Simulation summary

r²SCAN+rVV10 predicts that K2Sn(SH)6 in R-3 has a layer height h from lowest to highest nucleus of 4.71 angstrom, a layer strain upon isolation from the bulk of 0.2 %, a d_interlayer (bulk) of 5.55 angstrom and a minimum interlayer atom–atom distance of 2.50 angstrom.

r²SCAN+rVV10 gives Th(HPO3)2 in P-3m1 a layer height h from lowest to highest nucleus of 6.29 angstrom, a layer strain upon isolation from the bulk of -0.6 %, a d_interlayer (bulk) of 5.22 angstrom and a minimum interlayer atom–atom distance of 3.05 angstrom.

r²SCAN+rVV10 predicts that La4Se2Cl3 in P-3m1 has a layer height h from lowest to highest nucleus of 13.39 angstrom, a layer strain upon isolation from the bulk of -0.2 %, a d_interlayer (bulk) of 16.02 angstrom and a minimum interlayer atom–atom distance of 3.65 angstrom.

r²SCAN+U+rVV10 gives Ag3NiBr8 in C2/m a layer height h from lowest to highest nucleus of 3.23 angstrom, a d_interlayer (bulk) of 6.02 angstrom and a minimum interlayer atom–atom distance of 3.44 angstrom.

r²SCAN+rVV10 gives Ca4C3S in R3m a layer height h from lowest to highest nucleus of 8.73 angstrom, a layer strain upon isolation from the bulk of -0.2 %, a d_interlayer (bulk) of 12.21 angstrom and a minimum interlayer atom–atom distance of 4.10 angstrom.

r²SCAN+rVV10 predicts that USb2O6 in C2/m has a layer height h from lowest to highest nucleus of 3.19 angstrom, a d_interlayer (bulk) of 4.90 angstrom and a minimum interlayer atom–atom distance of 2.89 angstrom.

r²SCAN+rVV10 predicts that MoSeS in P-3m1 has a layer height h from lowest to highest nucleus of 3.21 angstrom, a layer strain upon isolation from the bulk of 0.0 %, a d_interlayer (bulk) of 6.44 angstrom and a minimum interlayer atom–atom distance of 3.60 angstrom.

r²SCAN+rVV10 gives C2H8NNaO6P2 in P-1 a layer height h from lowest to highest nucleus of 8.71 angstrom, a d_interlayer (bulk) of 8.62 angstrom and a minimum interlayer atom–atom distance of 1.52 angstrom.

r²SCAN+rVV10 gives AcI2Br in Cmcm a layer height h from lowest to highest nucleus of 4.27 angstrom, a d_interlayer (bulk) of 6.88 angstrom and a minimum interlayer atom–atom distance of 3.99 angstrom.

r²SCAN+rVV10 gives MgCd2Cl6 in C2/m a layer height h from lowest to highest nucleus of 2.93 angstrom, a layer strain upon isolation from the bulk of -0.2 %, a d_interlayer (bulk) of 5.84 angstrom and a minimum interlayer atom–atom distance of 3.64 angstrom.

r²SCAN+rVV10 gives C9H6DyN3O7 in P-1 a layer height h from lowest to highest nucleus of 13.62 angstrom, a d_interlayer (bulk) of 9.91 angstrom and a minimum interlayer atom–atom distance of 1.80 angstrom.

r²SCAN+U+rVV10 predicts that titanium dibromide in P-3m1 has a layer height h from lowest to highest nucleus of 3.04 angstrom, a layer strain upon isolation from the bulk of 0.0 %, a d_interlayer (bulk) of 6.21 angstrom and a minimum interlayer atom–atom distance of 3.89 angstrom.

r²SCAN+rVV10 predicts that C9H4FeN2O4 in P21/c has a layer height h from lowest to highest nucleus of 6.37 angstrom, a d_interlayer (bulk) of 7.40 angstrom and a minimum interlayer atom–atom distance of 1.76 angstrom.

r²SCAN+rVV10 gives beryllium sulfide in P-3m1 a layer height h from lowest to highest nucleus of 2.79 angstrom, a layer strain upon isolation from the bulk of 0.0 %, a d_interlayer (bulk) of 6.07 angstrom and a minimum interlayer atom–atom distance of 3.85 angstrom.

r²SCAN+rVV10 gives platinum vanadium selenide (Pt2VSe3) in P21/m a layer height h from lowest to highest nucleus of 4.41 angstrom, a d_interlayer (bulk) of 6.85 angstrom and a minimum interlayer atom–atom distance of 3.28 angstrom.

r²SCAN+rVV10 predicts that As2SeS2 in R-3m has a layer height h from lowest to highest nucleus of 6.27 angstrom, a layer strain upon isolation from the bulk of -0.2 %, a d_interlayer (bulk) of 9.15 angstrom and a minimum interlayer atom–atom distance of 3.59 angstrom.